Simulation summary

Formula & Space group & Case & Functional & Remark & Result \\
\hline
Mn4Co8ZnIn3 & Pm-3m & +1% biaxial strain in the (110) plane & HSE & - & net moment 1.78 μB/atom \\
Ni3In4Sn & P4mm & - & SevenNet-0 (machine-learned potential) & - & volume 18.6 Å³/atom \\
LuInSn₂ & P4/nmm & +4.5% shear strain between [110] and [001] & r2SCAN-L & - & density of states within about 0.2 eV of the Fermi level 0.463 states/eV per atom \\
AlBiO₃ & C2/m & - & WC & - & calculated smallest direct gap 2.525 eV \\
PtTe2 & Pa-3 & - & PET-MAD-S 1.6 (machine-learned potential) & - & bulk modulus 87 GPa \\
Rb₂CuRhF₆ & Fm3̄m & - & PET-MAD-S 1.6+D3(BJ) (machine-learned potential) & - & shear modulus (Hill average) 17.79 GPa; Young's modulus (Hill average) 49.42 GPa; elastic constant C11 87.19 GPa; elastic constant C12 68.03 GPa; elastic constant C44 26.89 GPa; Poisson's ratio (Hill average) 0.389 \\
Sr₃MoO₆ & P2₁/c & +2% biaxial strain in the (100) plane, other dimensions held & HSE & - & calculated band gap 3.62 eV \\
3R-NbS₂ & - & - & r2SCAN+rVV10 & doubtful: the average over energy may be far from the value at the Fermi level itself, and can even change the other way & density of states within about 0.2 eV of the Fermi level 0.917 states/eV per atom \\
HfSnS3Se & Cm & -0.8% uniaxial strain along [010] & r2SCAN+D3(BJ) & - & lattice constant a 13.66 Å; lattice constant b 3.638 Å; lattice constant c 6.424 Å; density 5.542 g/cm³; mean distance to the nearest neighbour 2.554 Å; shortest distance from Se to its first shell of neighbours 2.669 Å \\
Nb2WMoSe8 & Pmm2 & +0.75% uniaxial strain along [100] & GFN1-xTB (tight binding) & doubtful: it relaxed to a cell whose proportions differ from the given one's by over 8% & calculated band gap 0.00 eV \\
Cu₂Bi & P6₃/mmc & - & MS-PBEl & - & volume 17.5 Å³/atom \\
AgFeI4 & C2 & - & optB88-vdW & - & net moment 0.00 μB/atom \\
ErAgIn & P-62m & - & GGA-PBEsol & - & energy of formation -0.39 eV/atom \\
V₅CN₄ & R3̄m & - & MACE-MPA-0 (machine-learned potential) & - & shear modulus (Hill average) 90.77 GPa; Young's modulus (Hill average) 246.4 GPa; elastic constant C11 401.4 GPa; elastic constant C12 237.2 GPa; elastic constant C13 232.6 GPa; elastic constant C33 385.8 GPa \\
Hg3Mg4S3Te4 & R3m & - & GGA-PBEsol & - & volume 29.3 Å³/atom \\
Ta2WVTe8 & P3m1 & +1.6% biaxial strain in the (0001) plane & GAM & doubtful & density of states within about 0.4 eV of the Fermi level 0.522 states/eV per atom \\
Hg₅ZnS₂Te₄ & Cm & on the lattice of Cd5ZnS2Te4 & LDA & - & calculated band gap 0.00 eV \\
V3Cu & Pm-3m & - & r²SCAN & - & density of states within about 0.2 eV of the Fermi level 1.562 states/eV per atom; mean Fermi velocity 2.374 10⁵ m/s \\
ordered Sn₀.₂Ge₀.₈Se & C2/m & -0.5% uniaxial strain along [100] & GAM & - & volume 26.4 Å³/atom \\
Ba₄Zn₂PNAs₂ & Pm & -1.5% biaxial strain in the (001) plane & evGW0@PBEsol & - & calculated smallest direct gap 1.064 eV \\
ZrAgGa & P6̄2m & - & PET-MAD-S 1.6 (machine-learned potential) & without LO-TO splitting & top optical phonon 202 cm-1 \\
RaCrSeO6 & P312 & at 6 GPa & MS0 & - & calculated band gap 0.00 eV \\
ordered AlSBr₀.₂₅Cl₀.₂₅I₀.₅ & P1 & - & B3LYP & - & calculated smallest direct gap 3.273 eV \\
Fe₂PdAl₂B₂ & Cmmm & -0.8% biaxial strain in the (001) plane & HSE & - & calculated band gap 0.00 eV \\